At the HSE06 on r2SCAN geometries level, an In atom (bonded to 6 O; 2.52 Å from the defect) at interstitial H (charge -1; as a hydroxyl; nearest metals In at 2.3 Å, Zn at 2.5 Å, In at 2.5 Å, In at 2.7 Å and Zn at 3.0 Å) in amorphous In-Ga-Zn oxide (In:Ga:Zn = 5:1:3) (remark: such values missed their lab check, which had only other elements; a learned potential made the glass; metals trap two of the electrons, and in HSE06 such forms are almost never as stable as charge +1; includes a lasting rearrangement of the glass) shows a quadrupole coupling C_Q of ¹¹⁵In of 204 MHz. At the ωB97X-D3(BJ) level, the gas-phase protolysis Al(N(CH3)2)3 + N2H4 → Al(N(CH3)2)2(NH2NH) + HN(CH3)2 shows a Al-N distance (new bond in the first product) of 1.81 Å, a Al-N Mayer bond order (new bond in the first product) of 1.36, a Hirshfeld charge on the Al in the first product of 0.54 e, a H-N distance (new bond in the second product) of 1.01 Å and a H-N Mayer bond order (new bond in the second product) of 0.98. According to ωB97M-V/SMD//B3LYP-D4, the intermediate in the aqueous cleavage of the Si-H bond of Si(SiH3)(OH)2-H (a cluster model of silicon) by OH⁻ with N(CH3)4⁺ (3 further explicit waters, etchant at 1 mol/L, its parts already together, associative path; at this point: adduct) has a Si-H Wiberg bond order (bond to the leaving group) of 0.73, an intrinsic atomic orbital charge on the central Si of 1.28 e and an intrinsic atomic orbital charge on the leaving H of -0.32 e. At the PBEsol on HSE06 geometries level, B on the C site neighboring interstitial F in 4H-SiC (4H polytype, charge -1, spin 1/2, on the quasi-cubic site of C, about Cs symmetry, nucleus: B with 4 Si at 1.91 to 2.03 Å and 1 F at 2.14 Å, part of the defect and with the most spin) (remark: this charge is never the stable one) shows an isotropic ¹¹B hyperfine coupling a of 27.4 MHz, an axial ¹¹B hyperfine coupling b (A∥ = a + 2b) of 26.0 MHz, a quadrupole coupling eQVzz/h of ¹¹B of 1.84 MHz and a net spin on the atom (in its Voronoi cell) of 0.369 electrons. At the r2SCAN+rVV10 level, a freestanding (101)-oriented Hf0.5Zr0.5O2 thin film 10 cation layers thick, cut from the ferroelectric orthorhombic Pca2_1 phase (polarization along the c axis, alternating Hf/Zr layers, bare surfaces) (remark: not checked against measurements; it may have no barrier to the lower form; only metastable) shows a vacuum level at the polarization's positive face minus that at its negative face of -2.77 eV. According to rev-vdW-DF2, H atom transfer from adsorbed CH2CHCH to the Al-terminated Ni2Al3(10-11) surface, leaving CHCHCH* (remark: not checked against measurements) has a reaction energy (each species adsorbed separately) of -0.25 eV. According to PBEsol, the band of the antisymmetric Si-N stretch of N bonded to three Si (mixed with the skeletal bend at Si bonded to three C and N; the higher in wavenumber of 2 such; one mode per cell) at the reacting site after the step SiMe3(NMe2) → SiMe3* + NMe2* on bare beta-Si3N4 (0001) (simulation cell of 1.5 nm²) (remark: not checked against measurements; the product may have lower forms; rough, from few k-points) has an infrared intensity (per cell, summed over both in-plane directions) of 810 km/mol. At the HSE06 + transition-state theory with a kT/h prefactor level, a Ge dangling bond (backed by two Si and one Ge) near the interface of SiO2 on relaxed Si0.5Ge0.5(001) (1.4 Å into the Si0.5Ge0.5 from interface 1, total charge 0, reaction: Ge• + HF → Ge-F + H) (remark: one path at one site in one model; the released atom ends up bonded, not free; not checked against measurements) shows a log10 of the zero-point-corrected forward rate per second (at 125 °C) of -7.3, a log10 of the zero-point-corrected forward rate per second (at 400 °C) of 1.2, a log10 of the zero-point-corrected reverse rate per second (at 125 °C) of -0.3 and a log10 of the zero-point-corrected reverse rate per second (at 400 °C) of 5.3. According to r2SCAN+rVV10, the band of the Si-H stretch of SiH bonded to two Si and Sn (one mode per cell) at the reacting site before the step H* + H* → H2(g) (at the two atoms of one dimer (Si-H and Sn-H)) on otherwise clean Si(001)-(2×1) surface (simulation cell of 2.4 nm²) has a harmonic wavenumber of 2166 cm-1, an anharmonic wavenumber (Morse estimate) of 2086 cm-1 and a harmonic wavenumber with D in place of H of 1558 cm-1. According to PBEsol, the solute Bi on the (100) surface of Cu (Fm-3m) (unreconstructed, with the step along [011], on the vicinal (9 -1 1) surface with terraces 11.4 Å wide, one Bi per 7.6 Å of step, with Bi as an adatom on the terrace) has a height above the unrelaxed terrace of 1.88 Å and a shortest Bi-Cu distance of 2.63 Å. At the r2SCAN level, CrSi2 (P6222) (C40 structure, (11-21)[1-100] shear, all other stress components relaxed) shows a distance between the Cr-Si neighbours that the load stretches most (at 17.5% shear strain) of 2.883 Å, a distance between the Cr-Si neighbours that the load stretches most (at 21% shear strain) of 2.992 Å, a distance between the Cr-Si neighbours that the load stretches most (at 24.5% shear strain) of 3.119 Å and a distance between the Cr-Si neighbours that the load stretches most (at 28% shear strain) of 3.285 Å. At the ωB97M-V/SMD//B3LYP-D4 level, the aqueous cleavage of the Si-O bond of Si(OSiH3)(OH)2-OH (a cluster model of SiO2) by water (3 further explicit waters, in pure water, an alternative to the lowest path found, associative path) (remark: this method missed its lab check) shows a Gibbs energy barrier at 25 °C (largest rise from the reactants or any minimum reached first) of 85.9 kJ/mol.